When a sheet of BiSbTa2Se8 is calculated with DFT (r2SCAN) (remark: doubtful: it includes the strain energy of another functional's geometry), the enthalpy of mixing from the two-dimensional end members SbTaSe4 and BiTaSe4 of the same structure type is 1.259 meV/atom.